Simulation summary

## LaSO3Cl in P21/m
r2SCAN+D3(BJ)-ATM results
remark: doubtful
directional harmonic mean hole mass ⟨1/m_h*⟩⁻¹: 6.810 m_0

## Cs3PS4 in I-43m
PET-MAD-S 1.6+D3(BJ) (machine-learned potential) results
remark: without LO-TO splitting
highest phonon wavenumber at q = 0 (without LO–TO splitting): 501 cm^-1

## wurtz-stannite Ag2CdSiS4, (010) in-plane biaxial strain of +1.6%
r2SCAN+D4 results
atomic volume: 22.2 Å3/atom

## Cs2Sn2PSb in P3m1
HSE06 results
enthalpy of formation: -0.33 eV/atom

## Ti3ZnGa3Ge2 in P-62m
r2SCAN results
DOS near E_F (about ±0.2 eV): 0.544 states/eV per atom

## LaAuPdGe2 in I-4m2
PBEsol results
bulk resistivity at room temperature: 20.1 uOhm cm

## Ge3Si6C in Cm, uniaxial [001] strain of -1.5%
BEEF-vdW results
total energy per atom referenced to zero strain: 2.660 meV atom⁻¹
uniaxial tensile stress (negative in compression): -2.918 GPa

## V4CrNi in P4/mmm
r2SCAN results
calculated density: 7.008 g cm⁻³
average nearest-neighbor distance: 2.520 Å
unit-cell parameter a: 2.932 Å
lattice parameter c: 8.671 Å
mean Ni-site bond distance (CN = 8): 2.522 Å

## ZnAlB4 in Immm
r2SCAN results
bulk resistivity at room temperature: 5.1 uOhm cm

## ScTe in P63/mmc, +1.6% biaxial strain in the (0001) plane
r2SCAN results
out-of-plane strain ε_⊥ for the (0001) orientation: -1.625 %

## BaSrBi2O2Te3 in Cm
LAK results
calculated E_g: 1.46 eV

## Nb2MoAu in P4/mmm
AM05 results
DOS near E_F (about ±0.2 eV): 0.862 states/eV per atom
mean carrier speed at the Fermi energy: 3.734 10⁵ m/s

## FeSi-type RuSi in P213, -1% uniaxial strain along [110]
SOGGA11 results
total energy per atom referenced to zero strain: 1.088 meV atom⁻¹
uniaxial tensile stress (negative in compression): -2.456 GPa

## ScBiO2I2 in P4mm, in the unit cell of YBiO2I2
r2SCAN+rVV10 results
calculated direct band gap: 2.431 eV

## LaCu2ZnHg in F222
PBEsol results
calculated E_g: 0.00 eV

## Nb2W2O11 in R-3m
rVV10 results
isotropic shear modulus μ (Hill approximation): 24.46 GPa
Young's modulus E in the Hill approximation: 63.61 GPa
c11: 144.7 GPa
c12: 73.72 GPa
c13: 31.54 GPa

## Ir2MgAl in P4/mmm
HSE06 results
enthalpy of formation: -0.86 eV/atom

## Fr2CuAgTiTe4 in C222
r2SCAN results
remark: without LO-TO splitting
highest phonon wavenumber at q = 0 (without LO–TO splitting): 283 cm^-1

## KPS in P2_1/m
LDA results
remark: without LO-TO splitting
highest phonon wavenumber at q = 0 (without LO–TO splitting): 551 cm^-1

## Si4GeSn3 in Cmm2
r2SCAN results
remark: without LO-TO splitting
highest phonon wavenumber at q = 0 (without LO–TO splitting): 426 cm^-1

## Cs2GeCl5Br in I4mm
r2SCAN results
lowest zone-center optical phonon frequency (negative if imaginary): 48.90 cm^-1
ε_∞ (isotropic average): 2.841
polarization-averaged long-wavelength refractive index: 1.686

## GaAl3P2NAs in Pm
r2SCAN+D3(BJ) results
enthalpy of mixing ΔH_mix from the Pm end members GaAl3N3As and GaAl3P3As: 113.9 meV atom⁻¹

## TlHSe in Pm
rev-vdW-DF2 results
directional harmonic mean hole mass ⟨1/m_h*⟩⁻¹: 0.232 m_0
isotropic shear modulus μ (Hill approximation): 4.83 GPa
Young's modulus E in the Hill approximation: 13.31 GPa
ν_H: 0.379

## Y2TiNiCu2Al3 in Amm2
r2SCAN results
bulk resistivity at room temperature: 86.7 uOhm cm

## GeHfO4 in Cmmm
PBEsol results
static dielectric constant ε_0: 20.4

## InZr2Ti in P4/mmm
PBEsol results
calculated E_g: 0.00 eV

## K2Li2SeTe in P4mm, -2.4% uniaxial strain along [110]
PET-OMat-S (machine-learned potential) results
remark: without LO-TO splitting
highest phonon wavenumber at q = 0 (without LO–TO splitting): 342 cm^-1

## MnGa4 in Im-3m, at 4 GPa
PBEsol results
atomic volume: 16.2 Å3/atom

## Hf2SnSSe5 in P3m1
r2SCAN+D3(BJ) results
directional harmonic mean hole mass ⟨1/m_h*⟩⁻¹: 0.305 m_0

## CsK3Au2P2 in Pm
r2SCAN results
remark: without LO-TO splitting
highest phonon wavenumber at q = 0 (without LO–TO splitting): 311 cm^-1

## NiAg2Sn2 in P-6m2
PET-OMat-S (machine-learned potential) results
enthalpy of formation: -0.07 eV/atom

## SrLiBi in P6_3/mmc
PBEsol results
remark: without LO-TO splitting
highest phonon wavenumber at q = 0 (without LO–TO splitting): 352 cm^-1